Simulation summary

When Ag<sub>8</sub>Ge<sub>4</sub>TeSe<sub>4</sub>S<sub>7</sub> (space group P1) is calculated with r2SCAN, without spin-orbit coupling, averaged at 300 K, over all directions, the direction-averaged hole mass is 1.55 m_0.

We ran r2SCAN+rVV10 on the (10-1) face of Sc<sub>3</sub>AsTe<sub>2</sub> (space group C2/m) and found that its specific surface energy is 0.66 J/m².

When the (10-1) face of Lu<sub>8</sub>Y<sub>7</sub>TiO<sub>18</sub>(O<sub>2</sub>)<sub>7</sub> (space group P1) is calculated with r2SCAN meta-GGA (remark: perhaps lowered by a distortion), the specific surface energy is 1.18 J/m².

When CaZnSn (space group P6<sub>3</sub>/mmc) is calculated with r2SCAN meta-GGA, the E<sub>f</sub> is -0.57 eV atom⁻¹.

When the (11-21) surface of PrPt3Cu2 (space group P6/mmm) is calculated with r2SCAN meta-GGA, the specific surface energy is 1.58 J/m².

When Cu<sub>2</sub>SiO<sub>3</sub> (space group Cmc2<sub>1</sub>) is calculated with HSE06 hybrid DFT, the total magnetic moment per atom is 0.00 μ_B/atom.

When the (101) surface of ZnTiNb2O8 (space group P2) is calculated with r2SCAN meta-GGA, the specific surface energy is 1.40 J/m².

When the (001) surface of CaNi2Ge2 (space group I4/mmm) (no spin) is calculated with r2SCAN meta-GGA, the electron work function is 2.39 eV.

We ran r2SCAN meta-GGA on Ba<sub>2</sub>Y<sub>2</sub>O<sub>5</sub> (space group Pbam) and found that its CB to CB+1 separation ΔE at the CBM k-point is 0.56 eV, its smallest energy separation to the next band among states near the valence band maximum is 0.00 eV, its smallest principal effective mass of holes is 4.13 m_0, its absolute VBM offset between spin channels is 0.00 eV and its separation ΔE between the top valence band and the next lower band at the hole band edge is 0.00 eV.

We ran G0W0@r2SCAN on MgHgS<sub>2</sub> (space group P-4m2) and found that its calculated E<sub>g</sub> (G0W0) is 2.46 eV.

We ran r2SCAN meta-GGA on Cs<sub>8</sub>Cd<sub>7</sub>In<sub>8</sub>WF<sub>48</sub> (space group Cm) and found that its D<sub>calc</sub> is 4.94 g/cm3, its formation energy with respect to competing phases is 40 meV/atom, its energy of cohesion is 3.89 eV atom⁻¹ and its DOS at the Fermi level is 0.05 per eV per atom.

We ran r2SCAN meta-GGA on the (001) face of Y<sub>3</sub>CoRh (space group P2<sub>1</sub>/m) and found that its specific surface energy is 1.09 J/m².

We ran r2SCAN+D4 on ZrMo<sub>2</sub>O<sub>8</sub> (space group P-31c) and found that its D<sub>calc</sub> is 3.93 g/cm3 and its formation energy with respect to competing phases is 12 meV/atom. Experimentally, ZrMo2O8 (phase not stated) has a density of 3.9 g/cm³.

When Ti3SnC (space group Cmcm) is calculated with r2SCAN meta-GGA, the elastic shear modulus is 86 GPa and the Young's modulus is 215 GPa.

When the (001) face of La<sub>3</sub>Ir<sub>2</sub>B<sub>2</sub>N<sub>3</sub> (space group I4/mmm) is calculated with r2SCAN meta-GGA, the specific surface energy is 0.94 J/m².

When LaZnGa3 (space group I-4m2) is calculated with r2SCAN meta-GGA, the D<sub>calc</sub> is 6.93 g/cm3, the energy of cohesion is 3.37 eV atom⁻¹ and the DOS at the Fermi level is 0.21 per eV per atom.

When CuCd<sub>2</sub>GaTe<sub>4</sub> (space group I-42m) is calculated with HSE06+D3, the calculated smallest direct gap is 1.51 eV, the calculated electronic band gap E<sub>g</sub> with SOC included is 1.23 eV, the D<sub>calc</sub> is 6.06 g/cm3 and the formation energy with respect to competing phases is 22 meV/atom.

When Co28Al (space group I-43m) is calculated with r2SCAN meta-GGA, the D<sub>calc</sub> is 8.79 g/cm3, the energy of cohesion is 4.68 eV atom⁻¹ and the DOS at the Fermi level is 0.62 per eV per atom.

When ZrMoO<sub>4</sub> (space group I4<sub>1</sub>/amd) is calculated with HSE06 hybrid DFT, the calculated smallest direct gap is 3.22 eV and the calculated electronic band gap E<sub>g</sub> with SOC included is 3.12 eV.

We ran HSE06 hybrid DFT on lautite (CuAsS) (space group Pnma) and found that its calculated E<sub>gap</sub> is 0.57 eV.

When orthorhombic CoP is calculated with DFT (PBEsol), the total magnetic moment per atom is 0.00 μ_B/atom.

We ran r2SCAN+rVV10 on Ca4ZnO5 (space group I4) and found that its D<sub>calc</sub> is 3.94 g/cm3, its formation energy with respect to competing phases is 58 meV/atom and its energy of cohesion is 5.38 eV atom⁻¹.

When ZrFeP (space group Pnma) (no spin) is calculated with r2SCAN meta-GGA, the volume is 13.8 A^3/atom.

We ran HSE06 hybrid DFT on HfNF (space group R-3m) and found that its calculated E<sub>gap</sub> is 3.88 eV.

When NbMo (space group Cmmm) is calculated with r2SCAN meta-GGA, the bulk elastic modulus is 225 GPa.

When the (210) surface of MnFeCo2 (space group Fm-3m) is calculated with r2SCAN meta-GGA, the electron work function is 4.13 eV.

We ran r2SCAN+U on the (110) surface of Mn3Al2Si3O12 (space group Ia-3d) and found that its ionization energy is 5.16 eV.

We ran r2SCAN+rVV10 on Ti3O (space group P-31c) and found that its bulk elastic modulus is 170 GPa.

When a neutral missing N atom in ThTaN<sub>3</sub> (space group Pnma) (N-rich) is calculated with r2SCAN meta-GGA, the defect formation enthalpy ΔH<sub>f</sub> is 2.85 eV.

When K2Na2OBr2 (space group I4/mmm) is calculated with evGW0 from r2SCAN, the E<sub>g</sub>^dir (evGW₀) is 4.59 eV.

We ran r2SCAN meta-GGA on a neutral S vacancy in CaAg2S2 (space group P-3m1) (S-rich) and found that its defect formation enthalpy ΔH<sub>f</sub> is 2.09 eV.

When the (21-31) surface of La3Pd2Cu3 (space group P-62m) is calculated with r2SCAN meta-GGA, the specific surface energy is 0.91 J/m².